DFT results

orthorhombic GaAl5As6 (Pmm2), neutral V_As (site 2 of 4), 24-site supercell | HSE06+D3(BJ)-ATM (remark: doubtful) | net magnetic moment of the simulation cell (spin only): 0.500 Bohr magnetons | maximum atom-resolved spin moment: 0.054 Bohr magnetons
orthorhombic TaW2MoN4 (Amm2), C_N (next to 2 Ta and 4 W), 12.5% C doping | GGA-PBEsol | D(E) averaged from about 0.4 eV below to about 0.4 eV above EF: 0.398 states/eV per atom
monoclinic Sc4SnO8 (C2/m) | HSE | theoretical widest gap in the density of states around EF: 5.172 eV | theoretical E_gap (HOMO-LUMO): 5.172 eV
ZnTe(110), 6.6 Å thick film | HSEsol | theoretical direct band gap: 2.568 eV [observed: bulk ZnTe (cubic, F-43m): band gap 2.25 eV (300 K)]
tetragonal RuCoAl2 (P4/mmm) | GGA-PBEsol (remark: without LO-TO splitting) | ω_max(Γ): 387 cm^-1
monoclinic Zr2SiGe (P21/m) | GGA-PBE | enthalpy of formation: -0.89 eV atom⁻¹
Ta2VC3 (P-3m1), (10-10) surface, 8.1 Å film | revPBE | work function φ: 3.76 eV
rhombohedral Cu4SnAs10 (R3m) | GGA-PBE | unit-cell parameter a: 7.917 angstrom | c lattice constant: 19.26 angstrom
inverse Heusler Mn2RuSi (F-43m), (110) surface, 6.1 Å film | GGA-PBEsol (remark: doubtful) | work function φ: 4.77 eV
Ga5AlAs6 (R3), neutral As-on-Ga antisite (site 1 of 3), 24-atom cell, from the pure elements | PBE+D3(BJ) (remark: doubtful: it includes the strain energy of another functional's geometry) | formation energy: 1.95 eV
trigonal HfZr2N3(10-10) (P-3m1), 11.1 Å thick film | GGA-PBE | work function φ: 3.79 eV
Sn4S7O (P1) | GGA-PBE | crystallographic density Dx: 4.570 g/cc | average nearest-neighbor distance ⟨dNN⟩: 2.404 angstrom | unit-cell parameter a: 5.774 angstrom | b-axis length: 6.221 angstrom | c lattice constant: 7.237 angstrom | avg. distance from O to its 3 NNs: 2.210 angstrom